Crystal, Symmetry, measured, Theory, Remark, E_form [eV per atom]
BaMg₂S₃, "Immm, orthorhombic", -, GGA-PBEsol, -, -1.68
Y₂PtAu, "Fm-3m, cubic", -, r²SCAN, -, -1.12
Be₃Cd₂Zn₂S₇, "R3m, rhombohedral", -, PET-OMAD-S (machine-learned potential), -, -0.80
tetragonal Heusler FeRh₂Sn, -, -, SevenNet-0 (machine-learned potential), not the ground state, -0.32
LuOsH6, R-3m, -, r²SCAN, -, -0.17
bismuth copper oxysulfide (BiCuOS), "P4/nmm, tetragonal", -, r²SCAN, -, -0.77
LaCuS₂, "Pmma, orthorhombic", -, vdW-DF2, -, -1.64
SrLaRu₂Sn₂, "P4mm, tetragonal", -, GGA-PBEsol, -, -0.43
LaY₂CuO₆, "Pm, monoclinic", -, GGA-PBEsol, -, -2.81
lithium metazirconate (Li₂ZrO₃), "Cmmm, orthorhombic", Li2ZrO3 (C2/c): formation enthalpy -3.0405 eV/atom (298.15 K), DFT-LDA, -, -3.12
HfV₂SiC₄, "P3m1, trigonal", -, HSE, -, 0.01
TiPd2, Immm, -, TM, -, -0.60